Computed values

formula, space group, case, theory, work function [eV]
tetragonal Ru4ZnAl2Sn, "P4/mmm, no. 123", (111) surface, r²SCAN+rVV10, 4.54
orthorhombic LaNiZn, "Pnma, no. 62", "(112) surface, no spin", r²SCAN, 3.10
hexagonal SrPtSb, "P-6m2, no. 187", (0001) surface, r²SCAN, 1.72
tetragonal PtCuZn2, "I4/mmm, no. 139", (213) surface, r²SCAN+rVV10, 4.64
tetragonal CrFe2Co4Pt9, "P4/mmm, no. 123", (114) surface, r²SCAN, 5.05
hexagonal YNi3Cu2, "P6/mmm, no. 191", "(20-21) surface, no spin", r²SCAN, 4.01
rhombohedral KHf2Zr2N5, "R-3m, no. 166", (0001) surface, r²SCAN+rVV10, 2.56
trigonal Zr3Pb2C2, "P-3m1, no. 164", (0001) surface, r²SCAN, 4.86
SrSn2Bi, R-3m, (0001) surface, r²SCAN, 3.38
La3SnC, Pnma, (001) surface, r²SCAN, 2.97
tetragonal YCo2P2, "I4/mmm, no. 139", (103) surface, r²SCAN, 3.76
Ca3GaO, Pm-3m, (211) surface, PBEsol, 2.76
hexagonal MgPt2Si, "P63/mmc, no. 194", (21-30) surface, r²SCAN, 4.40
rhombohedral ScGe6Te2, "R-3m, no. 166", (0001) surface, r²SCAN, 5.51
trigonal Hf6Cd4Tl2N3, "P-3m1, no. 164", (0001) surface, r²SCAN, 4.00
ScW3N6, P63/mcm, (0001) surface, r²SCAN, 2.99
413 MAX phase AlTi4N3, -, (10-12) surface, r²SCAN, 3.34
monoclinic LiRh4In5, "C2/m, no. 12", (010) surface, r²SCAN+rVV10, 4.42
triclinic Ti9O2N8, "P-1, no. 2", (120) surface, r²SCAN, 2.83
trigonal SnGe2, "P-3m1, no. 164", (10-13) surface, r²SCAN, 4.72
ErPt3, Pm-3m, (111) surface, r²SCAN, 4.52
V5S8, P63/mmc, (0001) surface, r²SCAN, 4.19
hexagonal Ir3Ga, "P63/mmc, no. 194", (0001) surface, r²SCAN, 4.96
trigonal NaLa2S3, "P-3m1, no. 164", (01-12) surface, r²SCAN, 2.57